First-principles data

At the r2SCAN+U level, Mn2O(BO3) [P2_1/c] shows an energy to create one oxygen vacancy on a crystal facet of 2.89 eV.